First-principles data

Compound, Space group, Case, Method, Result, experiment
niobium monotelluride (NbTe), No. 187, -, MACE-MPA-0 (machine-learned potential), energy of formation -0.19 eV/atom, -
WFe3Si2, No. 123, +0.75% uniaxial strain parallel to [100], DFT (LDA), computed band gap 0.00 eV, -
ZnAu, No. 166, superlattice with a 1 + 1 repeat, DFT-PBEsol, computed band gap 0.00 eV, "ZnAu (CsCl type, Pm-3m): band gap 0 eV (a metal, no gap)"
Hf4Sn2Bi3Sb3, No. 42, -, DFT-r2SCAN, energy of formation -0.24 eV/atom, -
Mg4Sb2O, No. 139, -, DFT-HSE06, volume 19.2 Å³/atom, -
BaMgAu2, R-3m, -, BEEF-vdW, energy of formation -0.68 eV/atom, -
MgCd3S2Se2, No. 160, -, DFT-PBEsol, energy of formation -0.77 eV/atom, -
Cs2RbRhF6, No. 148, -, DFT-PBEsol, computed band gap 2.14 eV, -